First-principles data

Compound  Symmetry  Case  Functional  Remark  Result
BaZrN2  -  (100)-oriented film, roughly 10 Å in thickness, outermost Ba sites occupied by Pb  vdW-DF3-opt1  -  ionization energy 4.2 eV
MgScCu4  F-43m, #216  neutral Sc-on-Mg antisite, 48-atom simulation cell, with respect to the elemental phases  BEEF-vdW  doubtful: it includes the strain energy of another functional's geometry  formation energy 0.4 eV
MnSn2 (manganese distannide)  I4/mcm, #140  Be substitutional on Sn, 1 of 16 replaced  r2SCAN meta-GGA  -  lattice constant a 6.747 Å; lattice constant c 5.649 Å; mean distance from the doped site to its 15 nearest neighbours 3.399 Å; change in volume per atom 0.021 %
KAlSiO4  I-4  Pb substituting for Al, 1 in 4  HSEsol  -  computed widest gap near the Fermi level 3.249 eV; computed gap between filled and empty levels 1.402 eV; net spin moment of the cell 1 μB; largest spin moment on one atom 0.233 μB
LiTiP2O7 (lithium titanium pyrophosphate)  P21, #4  -  HSE06 hybrid DFT  -  computed gap between filled and empty levels 3.174 eV; largest spin moment on one atom 0.771 μB
Sr2IrO3(100) slab  Immm, #71  film 7.3 angstroms in thickness  HSEsol  doubtful: it includes the strain energy of another functional's geometry  surface energy 1.2 J/m²
CaPt2In  P63/mmc  -  mBEEF  doubtful: it includes the strain energy of another functional's geometry  formation energy -0.8 eV per atom
Mg2LaCo9  R-3m, #166  -  HSE06 hybrid DFT  -  density of states within about 0.4 eV of the Fermi level 0.463 states/eV per atom; spin polarisation near the Fermi level -39.22 %; largest spin moment on one atom 1.990 μB
YbPdCu4  F-43m, #216  Ni substitutional on Cu, 1 of 16 replaced  HSE06 hybrid DFT  -  density of states within about 0.4 eV of the Fermi level 0.285 states/eV per atom
CsK2InBr4  I4/mmm, #139  -  HSE06 hybrid DFT  -  density 3.287 g/cm³; mean distance to the nearest neighbour 3.368 Å; lattice constant a 6.900 Å; lattice constant c 13.70 Å; mean distance from K to its 6 nearest neighbours 3.444 Å; mean distance from Cs to its 6 nearest neighbours 3.494 Å
MgPd3Cu2  P-3m1  -  r2SCAN meta-GGA  -  formation energy -0.4 eV per atom
CsRbMgCrH6  P3m1  -  r2SCAN meta-GGA  -  bulk modulus 20 GPa
SrRhAs  P63/mmc  Ba substituting for Sr, 1 in 8  mBEEF  -  density of states within about 0.4 eV of the Fermi level 0.755 states/eV per atom
Nb4WGe3(100) slab  I4/mcm, #140  film 10.0 angstroms in thickness  HSE06 hybrid DFT  -  work function 4.2 eV
Al4Co4Ni4CuAg3  Immm, #71  -  PBEsol+DMFT  -  largest lasting moment of a d shell in the paramagnet 0.632 μB; largest instantaneous moment of a d shell 1.482 μB; mass enhancement of the quasiparticles 1.950
LaY2ScIn4  R-3m, #166  neutral vacant Sc site, 32-atom simulation cell, with respect to the elemental phases  DFT (PBEsol)  -  formation energy 1.4 eV
La2SbO2(101) slab  I4/mmm, #139  film 11.5 angstroms in thickness  DFT (PBEsol)  -  density of states within about 0.2 eV of the Fermi level 0.103 states/eV per atom
TlPO3 (thallium metaphosphate)  P21/c, #14  (001) surface plane, film 6.0 angstroms in thickness  HSE12s  -  electron affinity 2.4 eV
MoReS4  Cm  sheet, 1 layer  r2SCAN+D3(BJ)  -  computed band gap 0.5 eV
Cr3Se4  P-1, #2  neutral Se-on-Cr antisite (site 2 of 2), 28-atom host supercell, Cr-rich regime  DFT (PBEsol)  -  formation energy 3.0 eV
epsilon-gallium selenide  -  Ti substitutional on Ga (site 1 of 2), 1 of 16 replaced  DD-r2SCANH  -  net spin moment of the cell 1 μB; largest spin moment on one atom 0.843 μB
Co2Pt2NiAl  -  (010)-oriented film, slab thickness of about 7 Å, surface indexed in the ordered cell  r2SCAN meta-GGA  -  density of states within about 0.2 eV of the Fermi level 0.696 states/eV per atom; spin polarisation near the Fermi level -43.38 %; largest spin moment on one atom 2.082 μB
HfSnGe2O8  Cmmm, #65  N substitutional on O (next to 2 Ge and 1 Hf), 1 of 32 replaced  HSE06 hybrid DFT  -  lattice constant a 6.477 Å; lattice constant b 6.612 Å; lattice constant c 6.078 Å; mean distance from the doped site to its 3 nearest neighbours 2.044 Å; change in volume per atom 0.600 %
In4AlGa3S6Se2  -  sheet  PBEsol+D3  -  hole mass (harmonic mean over directions) 3.746 m_e